Calculated properties

Formula, Space group, System, Theory, Remark, Result
amorphous MoO3 with 4.1 OH per nm² (a model of molybdenum's native oxide), -, "reaction O-H* + MoO2Cl2 → O-MoO2Cl* + HCl at a full inhibitor layer of butanethiol (bound by BuSH + OH* → C4H9S* + H2O; 4.1 per nm²), less one molecule per cell,, 1.46 nm² cell, gas at 10 Pa", transition-state theory on HSE06-D3(BJ)//r²SCAN+rVV10, not checked against measurements; one patch of a glass that a learned potential made; with estimated vibrations, "log10(net TOF / s⁻¹) at 250 °C, without competing reactions 0.3; log10(net TOF / s⁻¹) at 400 °C, without competing reactions 0.2; log10(net TOF / s⁻¹) at 550 °C, without competing reactions 0.2"
Si + Ta system (two neutral atoms in free space), -, "lowest-lying state found, measured from the free-atom dissociation limit", scalar-relativistic r²SCAN, not checked against measurements, potential energy of interaction with the atoms 0.6 Å apart 791.4 eV; potential energy of interaction with the atoms 0.7 Å apart 464.6 eV; potential energy of interaction with the atoms 0.8 Å apart 289.6 eV
gaseous Sc(vinyl)Cl2, -, name: dichloro(vinyl)scandium, ωB97X-D3(BJ), -, Hirshfeld charge on Sc 0.64 e; vinyl ligand charge (Hirshfeld) -0.11 e; charge on each chlorine atom by Hirshfeld partitioning -0.27 e
wurtzite GaN with Mg on 8.33% of the cation sites and Ti on 8.33% of the cation sites, -, "(0001) film at -2% biaxial strain, one quasi-random Ga40Mg4Ti4N48 cell, single domain", r²SCAN+rVV10, -, "electronic (clamped-ion) part of the piezoelectric coefficient e33 -0.96 C m⁻²; e33 − e33^(0), with e33^(0) the clamped-ion term 1.63 C m⁻²; clamped-ion elastic constant C33 464 GPa"
gaseous TeHPh, -, name: hydrido(phenyl)tellurium, CCSD(T)//ωB97X-D3(BJ), not checked against measurements; the ion is at best metastable, AEA -0.07 eV; vertical detachment energy (VDE) of the anion 0.56 eV
SiBr4 on an otherwise clean Co(0001) surface, -, molecularly adsorbed at 1.19 per nm², vdW-DF2, "the same calculation in r2SCAN+rVV10 missed its lab check; at best metastable, as a reacted form is lower in r2SCAN+rVV10", "adsorption energy, negative when adsorption is favourable -0.49 eV"
amorphous In-Ga-Zn-O (In:Ga:Zn = 3:1:1), -, "O atom (bonded to 1 In and 2 Ga; 3.27 Å from the defect) at an O vacancy holding one H (charge -1; as H on metal; the missing O was bonded to 3 In and 1 Ga; nearest metals Ga at 1.4 Å, In at 2.0 Å, In at 2.5 Å, In at 3.6 Å and Ga at 3.9 Å)", DFT-r2SCAN, "not checked against measurements; a learned potential made the glass; metals trap two of the electrons, and in HSE06 such forms are almost never as stable as charge +1; without the cell's charged background, about 0.2 eV higher per unit of positive charge; with the core hole its sign may differ", "initial-state O 1s core-level shift (CLS) from the mean O binding energy in the defect-free film 0.27 eV; O 1s binding energy shift without final-state effects, relative to the same atom in the absence of the defect -0.32 eV"
"amorphous Si2N2O surface bearing 1.7 NH2 groups, 3.4 OH groups and 3.4 NH groups per square nanometer", -, "etch step (*NH)2(*O)Si(OH) + HCl(g) → (*NH)(*O)SiCl(OH) + *NH2 (HCl breaking the Si-N back bond), at the Si atom initially bonded to two O (1.62, 1.66 Å) and two N (1.70, 1.73 Å), 1.73 Å bond cleaved, 1.18 nm² surface cell", transition-state theory on HSE06-D3(BJ)//r²SCAN+rVV10, "r2SCAN+rVV10 missed its lab check on barriers; a higher saddle may lie on the way; a proton is already shared or passed in the adsorbed state; its edge-sharing tetrahedra may be unusually reactive; one patch of a glass that a learned potential made; one site of one small amorphous model; the saddle covers only a later part of the step; the surface is metastable, as it has a lower form", "log10 k (k in s⁻¹, reaction from the adsorbed state, 25 °C) -3.7; log10 k (k in s⁻¹, reaction from the adsorbed state, 250 °C) 3.3; log10 k (k in s⁻¹, reaction from the adsorbed state, 600 °C) 7.0"
Cu-doped Σ7 (321)[-111] symmetric tilt grain boundary of fcc Al, -, "substitutional (Al replaced), solute loading 0.84 atoms per nm²", r²SCAN + Landauer transport, this method missed its lab check on pure metals' clean boundaries; may not be converged, ΔRA relative to the clean boundary 0.009 fΩ m²; specific resistance (resistance × area) 0.384 fΩ m²; mean reflection coefficient for electrons 35.0 %; Landauer G/A 0.9096 ×10¹⁵ S/m²
(100)-oriented molybdenum with a clean surface, -, "removal of one surface atom as Mo(g), 0.79 nm² surface cell", RPBE//r²SCAN+rVV10, not checked against measurements; an upper bound; r2SCAN+rVV10's magnetism here may be an artefact, "E_removal (easiest site found, any ligands from the surface) 5.95 eV"
solid Al(C10H18N3)H2 (C10H18N3 has SMILES CN(C)Cc1ccc(CN(C)C)[n-]1), -, "molecular crystal, sp. gr. P21/c, Z(primitive) = 4", r²SCAN+rVV10//rev-vdW-DF2, the same calculation in rev-vdW-DF2 missed its lab check on differences between like compounds, "static-lattice sublimation energy 104.6 kJ mol⁻¹; sublimation enthalpy at 298 K, estimated as the static lattice energy magnitude minus 2RT 99.7 kJ mol⁻¹"
gaseous HfPhCl3, -, name: trichloro(phenyl)hafnium, ωB97X-D3(BJ), -, Hirshfeld charge on Hf 0.67 e; Hirshfeld charge on the phenyl ligand -0.12 e; charge on each chlorine atom by Hirshfeld partitioning -0.18 e
wurtzite-type GaN with strontium substituted on 12.5% and titanium on 12.5% of the cation sites, -, "fully relaxed Ga36Sr6Ti6N48 supercell, one special quasi-random structure", r²SCAN+rVV10, -, volumetric mass density 5.576 g cm⁻³; effective frequency of polar phonons polarised perpendicular to c 487 cm^-1; c-axis effective polar phonon wavenumber 457 cm^-1
Li + K system (two neutral atoms in free space), -, "lowest-lying state found, measured from the free-atom dissociation limit", scalar-relativistic Hartree-Fock, not checked against measurements, potential energy of interaction with the atoms 2 Å apart 1.955 eV; potential energy of interaction with the atoms 2.2 Å apart 1.360 eV; potential energy of interaction with the atoms 2.4 Å apart 0.904 eV; potential energy of interaction with the atoms 2.6 Å apart 0.554 eV; potential energy of interaction with the atoms 2.8 Å apart 0.299 eV
the gas-phase reaction Co(CO)4 → Co(CO)3 + CO, -, -, ωB97M(2)//PBE0-D3(BJ), the same calculation in ωB97M-V missed its lab check; far from the other functionals, ΔH_rxn at 298 K 194.0 kJ mol⁻¹
a-InGaZnO4 with OH coverage of 6.9 nm⁻², -, "surface Ga atom (bonded to 4 O, and to F of the adsorbate; 1.1 Å below the adsorbate-free surface's top heavy atom) beside the adsorbed product of the step O-H* + WF6 → O-WF5* + HF, adsorption density 0.86 nm⁻²", r²SCAN+rVV10, "one small patch, and a learned potential made the glass; the surface is metastable, as it has a lower form; the product may have lower forms", minimum Ga–O bond length 1.84 angstrom; maximum Ga–O bond length 1.97 angstrom; length of the Ga-F bond to the adsorbed species 1.94 angstrom
gaseous [GaCl]2, -, -, PBE0-D3(BJ), -, permanent dipole moment 0.01 D; HOMO eigenvalue -6.90 eV; calculated energy difference between the LUMO and the HOMO 5.21 eV; ZPE 5.6 kJ mol⁻¹; standard molar entropy S°_m(298 K) 354 J/(mol K); harmonic wavenumber of the strongest infrared band 229 cm^-1
amorphous Al2O3 with 7.2×10¹⁴ OH/cm², -, "reaction O-H* + MoOCl4 → O-MoOCl3* + HCl at a full inhibitor layer of ethanol (bound by EtOH + OH* → C2H5O* + H2O; 5.4 per nm²), 1.11 nm² supercell", r²SCAN+rVV10, an unconfirmed saddle; one patch of a glass that a learned potential made; the slab has a lower form, reacting H-Cl distance at the transition state 1.52 angstrom; reacting Mo-O distance at the transition state 1.86 angstrom; reacting O-H distance at the transition state 1.25 angstrom; reacting Mo-Cl distance at the transition state 3.12 angstrom
interstitial H near the interface of Al2O3 on GaN(0001), -, "1.3 Å into the GaN from interface 1, the Ga face, (0001), of GaN against Al2O3, bonded to 1 N at charge +1, bonded to 1 Ga at charge -1", TASK, "one site in one model; a metastable level in HSE06; the H stays a proton, with its electrons on the stack's own atoms; its depth differs with its charge; the same calculation in HSE06 missed its lab check", (0/-1) charge transition level above the VBM of GaN 1.58 eV
bare Pt(111), -, "reaction MoCp2H2 → MoH2(C5H5)* + C5H5* (MoCp2H2 = bis(cyclopentadienyl)dihydridomolybdenum), 1.07 nm² cell", r²SCAN+rVV10, this method missed its lab check on barriers; a higher saddle may lie on the way; its electronic state is in doubt; the path was followed in a higher electronic state, ΔETS (vs. separated reactants) -2.97 eV
alpha-SnO, P4/nmm, "oxygen divacancy, charge 0, atom: Sn with 2 O at 2.30 to 2.33 Å, 2.1 Å from the defect", PBEsol ΔSCF on r²SCAN geometries, "such values missed their lab check, which had only other elements; less sure, as charge may have moved towards the hole", ΔEB(Sn 3d) relative to the perfect crystal -0.76 eV
6-atom Ru cluster on the bare AlN(10-10) surface, -, "adsorption only, no surface reaction", DFT-PBEsol, "the same calculation in r2SCAN+rVV10 missed its lab check; a larger cell may hold a lower, longer shape; the flat form isn't level", energy of the heaped or upright form less the flat-lying form 0.30 eV
gaseous GeMe3(SiCl3)⁻, -, "doublet, anion of: trimethyl(trichlorosilyl)germane", ωB97X-D3(BJ), -, Hirshfeld charge on Ge 0.24 e; stockholder (Hirshfeld) charge on each methyl ligand -0.15 e; Hirshfeld charge on the trichlorosilyl ligand -0.80 e; Hirshfeld spin density on Ge 0.04; Hirshfeld spin population of each methyl group bound to the central atom 0.01; Hirshfeld spin population on the trichlorosilyl ligand 0.93
β-Si3N4(10-10) covered with NH2 (4.5 nm⁻²) and NH (4.5 nm⁻²), -, "band of the bend of NH bonded to two Si (mixed with the antisymmetric Si-N stretch of NH bonded to two Si; 6 modes per cell), cell area 1.3 nm²", HSE06-D3(BJ), not checked against measurements, per-cell infrared absorption intensity for light polarized normal to the surface 3.2 km/mol